B at the Σ5 (310)[001] symmetric tilt boundary in body-centred cubic Mo, interstitial dopant, areal concentration 3.19×10¹⁸ m⁻² by r2SCAN + Landauer transport (remark: this method missed its lab check on pure metals' clean boundaries; the solute changed the boundary's structure) -> specific resistance added to the clean boundary's 0.281 fΩ m², specific resistance 0.947 fΩ m², mean electron reflection probability 53.7 %, Landauer conductance per area 0.5674 ×10¹⁵ S/m²
Si, pair made of the Fe interstitial and the H interstitial, charge 0, spin 3/2, about Cs symmetry, nucleus: Fe with 9 Si at 2.39 to 2.88 Å, part of the defect and with the most spin by DD-PBE0 on HSE06 geometries (remark: transition-metal guests' couplings missed their lab check; the orbital term is left out, and may be large) -> isotropic ⁵⁷Fe hyperfine coupling a -12.0 MHz, axial ⁵⁷Fe hyperfine coupling b (A∥ = a + 2b) -2.34 MHz
CH2CHCCH(ad) → CH2CHCC(ad) + H(ad) on β-Mo2N(001) (Mo/N-terminated) by rev-vdW-DF2 (remark: not checked against measurements; the program warned about an electronic state) -> reaction energy (each species adsorbed separately) -0.03 eV
Br⁻ production by DEA to gas-phase IrCl2Br2 with IrCl2Br as the neutral fragment by r2SCAN-D4//ωB97X-D3(BJ) (remark: not checked against measurements; a ground state's spin is unsure) -> thermochemical threshold energy at 0 K -1.37 eV
Pb on S's site in free-standing monolayer 2H-WS2 by r2SCAN+rVV10 (remark: such values missed their lab check) -> transition level above valence band (0/-1) 1.52 eV, transition level below conduction band (0/-1) 0.46 eV, transition level relative to the vacuum level (0/-1) -4.44 eV, transition level above valence band (-1/-2) 2.55 eV, transition level below conduction band (-1/-2) -0.58 eV, transition level relative to the vacuum level (-1/-2) -3.40 eV
orthorhombic Rh2Si [Pnma], (011)-oriented surface, outer planes as cut: Si2/Si2/Rh2/Rh2 at depths of 0.0/1.0/1.1/2.1 Å, axes: 5.5 × 3.9 × 7.4 Å by rev-vdW-DF2 (remark: not checked against measurements) -> surface energy (at mid-range chemical potentials) 2.38 J/m², surface energy (Si-poor limit) 2.71 J/m², surface energy (Si-rich limit) 2.05 J/m²
Si2H6 on the Si-terminated (111) surface of C54-phase TiSi2 by optB88-vdW//rev-vdW-DF2 (remark: the same calculation in rev-vdW-DF2 missed its lab check on binding energies; some starts fell apart, so it may be short-lived) -> harmonic free energy of adsorption at 10 Pa (200 °C) 0.63 eV, harmonic free energy of adsorption at 10 Pa (300 °C) 0.87 eV, harmonic free energy of adsorption at 10 Pa (400 °C) 1.10 eV
OH-covered Cu2O(100) (5.6 bridging OH per nm²), a model for native Cu oxide, reaction O-H* + MoCl5 → O-MoCl4* + HCl at a full inhibitor layer of bis(dimethylamino)dimethylsilane (bound by SiMe2(NMe2)2 + H* → SiC4H12N* + C2H7N; 1.4 per nm²), simulation cell cross-section 1.43 nm² by optB88-vdW//r2SCAN+rVV10 (remark: not checked against measurements) -> reaction energy (from the separated reactants to the adsorbed products) -1.94 eV, reaction energy (from the separated reactants to the separated products) -1.45 eV